crystal, space group, theory, result
V3Cr3As2, R32, r²SCAN, net magnetization 0.1 μ_B/atom
Li5CeTe4, Immm, r2SCAN+rVV10, calculated E_g 1.0 eV
CaCuO2, Cmmm, r²SCAN, Néel temperature T_N 152 K; T_MF 400 K; Curie–Weiss θ -351 K; total magnon bandwidth W_mag 334 meV; maximum magnon velocity 110 km/s; spin-wave velocity along the slowest direction 18 km/s
ordered Sr0.5Ca0.5Cu5, Pmmm, r²SCAN, orbital-resolved DOS at E_F for Sr 4d (eV⁻¹ per Sr atom) 0.59; orbital-resolved DOS at E_F for Ca 3d (eV⁻¹ per Ca atom) 0.41; orbital-resolved DOS at E_F for Cu 3d (eV⁻¹ per Cu atom) 0.10